Simulation summary

Task: estimate the MACE-MPA-0 (machine-learned potential) result for the Y4ScCu5(110) surface [P4/mmm, tetragonal] (t_film = 4.8 Å).
Answer: surface energy σ 0.89 J/m^2

Q: What does HSE give for the VMo4Ir5(101) surface [P4/mmm, tetragonal] (t_film = 10.8 Å) (remark: doubtful: it includes the strain energy of another functional's geometry)?
A: The surface energy σ is 3.34 J/m^2.

Task: estimate the SevenNet-l3i5 (machine-learned potential) result for the Y6GaSn2(10-10) surface [P-62m, hexagonal] (t_film = 21.3 Å).
Answer: surface energy σ 0.73 J/m^2

Q: What does HSE give for the AuGa(11-20) surface [P63/mmc, hexagonal] (t_film = 7.7 Å) (remark: doubtful: it includes the strain energy of another functional's geometry)?
A: The surface energy σ is 0.83 J/m^2.

Task: estimate the HISS result for the arsenopyrite-type FeAsSe(100) surface (t_film = 10.7 Å) (remark: doubtful: it includes the strain energy of another functional's geometry).
Answer: surface energy σ 1.08 J/m^2

Q: What does r²SCAN give for the CsCl-type VTc(110) surface (t_film = 6.3 Å)?
A: The surface energy σ is 3.27 J/m^2.

Q: What does DFT-LDA give for the (110) surface of In3Ga2Te5 [I4/mmm] (9.1 Å film) (remark: doubtful: it includes the strain energy of another functional's geometry)?
A: The surface energy σ is 0.38 J/m^2.

Q: What does GGA-PBEsol give for the Sr2Ni3(10-10) surface [P-3m1, trigonal] (t_film = 7.0 Å)?
A: The surface energy σ is 1.21 J/m^2.

Q: What does HSE give for the YInO3(001) surface [Pnma, orthorhombic] (t_film = 10.9 Å)?
A: The surface energy σ is 1.37 J/m^2.

Q: What does EAM (force field) give for the Pd3AuCu(001) surface [C2/c, monoclinic] (t_film = 6.7 Å)?
A: The surface energy σ is 1.40 J/m^2.

Task: estimate the PET-OMat-S (machine-learned potential) result for the LiZrRhPb(110) surface [F-43m, cubic] (t_film = 13.7 Å).
Answer: surface energy σ 1.23 J/m^2

Q: What does HSE give for the V5Al4(110) surface [I4/mmm, tetragonal] (t_film = 12.2 Å) (remark: doubtful: it includes the strain energy of another functional's geometry)?
A: The surface energy σ is 1.92 J/m^2.

Q: What does vdW-DF3-opt1 give for the (11-20) surface of TaCu2 [P6/mmm] (4.2 Å film) (remark: doubtful: it includes the strain energy of another functional's geometry)?
A: The surface energy σ is 2.30 J/m^2.

Task: estimate the PET-OMat-S (machine-learned potential) result for the Ti3W4(010) surface [Fmm2, orthorhombic] (t_film = 11.3 Å).
Answer: surface energy σ 2.40 J/m^2

Q: What does DFT-LDA give for the CaHgO2(11-20) surface [P63/mmc, hexagonal] (t_film = 8.9 Å) (remark: doubtful: it includes the strain energy of another functional's geometry)?
A: The surface energy σ is 0.75 J/m^2.

Task: estimate the r²SCAN result for the MgTi4O8(001) surface [F-43m, cubic] (t_film = 12.6 Å).
Answer: surface energy σ 0.77 J/m^2

Q: What does r2SCAN+rVV10 give for the (001) surface of Pb2O3 [P21/c] (14.4 Å film)?
A: The surface energy σ is 0.95 J/m^2.

Task: estimate the optB88-vdW result for the PtPd3Bi8(0001) surface [R-3, rhombohedral] (t_film = 3.9 Å) (remark: doubtful: it includes the strain energy of another functional's geometry).
Answer: surface energy σ 0.40 J/m^2

Task: estimate the DFT-LDA result for the BaAuSn3(100) surface [I4mm, tetragonal] (t_film = 5.0 Å) (remark: doubtful: it includes the strain energy of another functional's geometry).
Answer: surface energy σ 0.73 J/m^2

Task: estimate the HISS result for the Y2Ni2Se(10-11) surface [R-3m, rhombohedral] (t_film = 13.4 Å) (remark: doubtful: it includes the strain energy of another functional's geometry).
Answer: surface energy σ 1.29 J/m^2

Task: estimate the HSE result for the Fe2Ni3Cu(110) surface [P4/mmm, tetragonal] (t_film = 5.3 Å) (remark: doubtful: it includes the strain energy of another functional's geometry).
Answer: surface energy σ 1.78 J/m^2

Q: What does HSE give for the YScInN3(100) surface [P4/nmm, tetragonal] (t_film = 9.9 Å) (remark: doubtful: it includes the strain energy of another functional's geometry)?
A: The surface energy σ is 2.09 J/m^2.

Q: What does r²SCAN give for the (110) surface of LaSO [Cmce] (10.7 Å film)?
A: The surface energy σ is 0.97 J/m^2.

Task: estimate the GGA-PBEsol result for the ZrTi2V2N5(110) surface [I4/mmm, tetragonal] (t_film = 8.5 Å).
Answer: surface energy σ 1.23 J/m^2

Q: What does BEEF-vdW give for the (11-20) surface of BaZnSi [P63/mmc] (4.3 Å film) (remark: doubtful: it includes the strain energy of another functional's geometry)?
A: The surface energy σ is 0.68 J/m^2.

Q: What does GGA-PBEsol give for the Li2TlCl3(010) surface [Immm, orthorhombic] (t_film = 5.1 Å)?
A: The surface energy σ is 0.11 J/m^2.

Q: What does PET-OMat-S (machine-learned potential) give for the (100) surface of YAu [Cmcm] (9.2 Å film)?
A: The surface energy σ is 1.00 J/m^2.

Q: What does GGA-PBEsol give for the (101) surface of Hf5Ru4Ni [P4/mmm] (12.5 Å film) (remark: doubtful: the cells may differ in a second way, such as a distortion that only some of them made, so their differences needn't come from the stated change)?
A: The surface energy σ is 2.89 J/m^2.

Task: estimate the r²SCAN result for the HfZr2TiN4(010) surface [C2/m, monoclinic] (t_film = 4.7 Å).
Answer: surface energy σ 2.93 J/m^2

Q: What does PET-OMat-S (machine-learned potential) give for the Sc2Se3(010) surface [P21/m, monoclinic] (t_film = 3.8 Å)?
A: The surface energy σ is 0.38 J/m^2.

Task: estimate the BEEF-vdW result for the Au5Ag6Zn(001) surface [Immm, orthorhombic] (t_film = 6.0 Å) (remark: doubtful: it includes the strain energy of another functional's geometry).
Answer: surface energy σ 0.82 J/m^2

Task: estimate the GGA-PBEsol result for the V2O3(100) surface [C2/m, monoclinic] (t_film = 5.0 Å).
Answer: surface energy σ 1.10 J/m^2